DFT results

Ir7In [Fm-3m] / GGA-PBEsol / DOS within ~0.4 eV of E<sub>F</sub>: 0.816 states/eV per atom
Sc4Bi2O [I4/mmm], (100) surface, 10.7 Å film / LDA / DOS within ~0.2 eV of E<sub>F</sub>: 1.009 states/eV per atom